Computed values

TiAuZnGa intermetallic [#47] by r2SCAN+rVV10 => energy of formation -0.39 eV per atom
Ca2PdPtH8 (calcium palladium platinum hydride) [#12] by BLYP => energy of formation -0.43 eV per atom